Computed values

Q: What does LAK on r²SCAN geometries give for F-43m AlAs with [C_As] = 1.4×10²¹ cm⁻³ (6.25% of As sites) (periodic array of neutral dopants, at the undoped r2SCAN lattice, no spin-orbit coupling) (remark: the same calculation in HSE06 missed its lab check)?
A: The hole effective mass from the plasma frequency is 0.598 m0 and the unscreened free-carrier plasma energy is 1.77 eV.

Q: What does LAK on r²SCAN+rVV10 geometries give for N-doped 2H-MoS$_{2}$ (P63/mmc) with 1.56% of S sites substituted (5.8×10²⁰ cm⁻³) (bulk layered crystal, periodic array of neutral dopants, at the undoped r2SCAN+rVV10 lattice, no spin-orbit coupling) (remark: the same calculation in HSE06 missed its lab check; the mass is rough, as the band is strongly mixed)?
A: The hole effective mass from the plasma frequency is 1.01 m0 and the unscreened free-carrier plasma energy is 0.887 eV.

Q: What does r2SCAN give for BP (F-43m) with C on 6.25% of the P sites (2.7×10²¹ cm⁻³) (periodic array of neutral dopants, at the undoped r2SCAN lattice, no spin-orbit coupling) (remark: the same calculation in HSE06 missed its lab check)?
A: The hole effective mass from the plasma frequency is 0.449 m0 and the unscreened free-carrier plasma energy is 2.87 eV.

Task: estimate the TASK on r²SCAN geometries result for C_P-doped InAlP$_{2}$ (P-4m2) at 1.56% site fraction, 3.4×10²⁰ C/cm³ (ordered alloy, periodic array of neutral dopants, at the undoped r2SCAN lattice, no spin-orbit coupling) (remark: the same calculation in HSE06 missed its lab check).
Answer: hole effective mass from the plasma frequency 0.592 m0 and unscreened free-carrier plasma energy 0.890 eV

Task: estimate the r2SCAN result for InAlP$_{2}$ (P-4m2) doped with magnesium to 6.8×10²⁰ cm⁻³ (6.25% of the aluminum sites) (ordered alloy, periodic array of neutral dopants, at the undoped r2SCAN lattice, no spin-orbit coupling) (remark: the same calculation in HSE06 missed its lab check).
Answer: hole effective mass from the plasma frequency 0.681 m0 and unscreened free-carrier plasma energy 1.17 eV

Q: What does LAK on r²SCAN geometries give for F-43m SiGe with [Be_Si] = 1.5×10²¹ cm⁻³ (6.25% of Si sites) (ordered alloy, periodic array of neutral dopants, at the undoped r2SCAN lattice, no spin-orbit coupling) (remark: the same calculation in HSE06 missed its lab check)?
A: The hole effective mass from the plasma frequency is 0.411 m0 and the unscreened free-carrier plasma energy is 3.13 eV.

Task: estimate the TASK on r²SCAN geometries result for AlSb (F-43m) at a substitutional Si doping level of 5.4×10²⁰ cm⁻³ (Sb-site dopant fraction x = 3.12%) (periodic array of neutral dopants, at the undoped r2SCAN+rVV10 lattice, no spin-orbit coupling) (remark: the same calculation in HSE06 missed its lab check).
Answer: hole effective mass from the plasma frequency 0.412 m0 and unscreened free-carrier plasma energy 1.34 eV